Simulation summary

## bare Ru(0001), reaction SiMe2(C2H4CF3)(NMe2) → C7H15F3NSi* + H* (by C-H scission; SiMe2(C2H4CF3)(NMe2) = (dimethylamino)dimethyl(3,3,3-trifluoropropyl)silane), 1.01 nm² cell
rev-vdW-DF2//r²SCAN+rVV10 results
remark: not checked against measurements
reaction energy (from the separated reactants to the adsorbed products, with the surface annealed): -1.96 eV

## bond-breaking step CHCO* → CHC* + O* on oxygen-precovered rhodium (111), 6.0 O nm⁻², slab area 1.01 × 10⁻¹⁴ cm² per cell
optB88-vdW//rev-vdW-DF2 results
remark: not checked against measurements
reaction energy (each species adsorbed separately): 1.15 eV

## CH<sub>3</sub>CH<sub>2</sub>CH<sub>3</sub>* ⟶ CH<sub>3</sub>CH<sub>2</sub>CH<sub>2</sub>* + H* at the Si-terminated (011) facet of IrSi (lattice constants b < a < c)
RPBE//rev-vdW-DF2 results
remark: not checked against measurements
reaction energy (each species adsorbed separately): -0.20 eV

## step in which adsorbed CH<sub>3</sub>CCH<sub>2</sub> and adsorbed O react to give adsorbed CH<sub>3</sub>CCH and adsorbed OH on Mo(110)
rev-vdW-DF2 results
remark: not checked against measurements
reaction energy (each species adsorbed separately): -0.06 eV

## Si(100)-(2×1), with one F on each dimer atom, etch step (*Ge)(*Si)(*SiF)SiF + F2(g) → (*Ge)(*SiF)SiF2 + *SiF (F2 breaking the Si-Si back bond; Ge in place of one of the site's Si neighbours), 1.18 nm² cell
HSE06-D3(BJ)//r²SCAN+rVV10 results
remark: not checked against measurements
reaction energy (from the separated reactants to the product): -6.91 eV

## hydroxylated m-HfO<sub>2</sub>(-111) (2.3 terminal OH nm⁻², 2.3 bridging OH nm⁻²), reaction O-Hf(C5H5)(NMe2)2* + O → O-Hf(C5H5)(NMe2)(NMeCH2)* + OH (hydrogen abstraction by a radical; following O-H* + HfCp(NMe2)3 → O-Hf(C5H5)(NMe2)2* + HNMe2; the grafted Hf is bonded to two O of the surface), slab model with a 1.31 nm² lateral cell
RPBE//r²SCAN+rVV10 results
remark: not checked against measurements
reaction energy (from the separated reactants to the separated products): -1.05 eV

## glassy SiO<sub>2</sub> of low density, reaction Si-O + HF → Si-F + H-O of one molecule with one Si-O bond, lowest among the bonds of this kind examined
r²SCAN on r²SCAN+rVV10 geometries results
remark: the same calculation in r2SCAN+rVV10 missed its lab check on reaction energies; the glass is a bond-switching model
reaction energy (from the free gas and the empty glass, negative if favourable): -0.82 eV

## CH<sub>2</sub>CHCHCHO* → CH<sub>2</sub>CHCHCO* + H* on Ir(211)
optB88-vdW//rev-vdW-DF2 results
remark: not checked against measurements
reaction energy (each species adsorbed separately): 0.04 eV

## clean Cu(111), reaction [C4H9S]* + AlMe3 → Me* + [C4H9S]AlMe2 (AlMe3 = trimethylaluminium) at a full inhibitor layer of butanethiol (bound by BuSH → C4H9S* + ½ H2; 6.1 per nm²), 1.48 nm² of surface per supercell
r²SCAN+rVV10 results
remark: not checked against measurements
reaction energy (from the separated reactants to the separated products): 1.48 eV

## bare W(110), reaction [C4H7O]* + Mo(PhEt)2 → [C4H7O]Mo(PhEt)* + PhEt (Mo(PhEt)2 = bis(ethylbenzene)molybdenum) at a full inhibitor layer of butanal (bound by butanal → C4H7O* + ½ H2; 4.0 per nm²), 1.48 nm² cell
rev-vdW-DF2//r²SCAN+rVV10 results
remark: not checked against measurements
reaction energy (from the separated reactants to the adsorbed products): 0.88 eV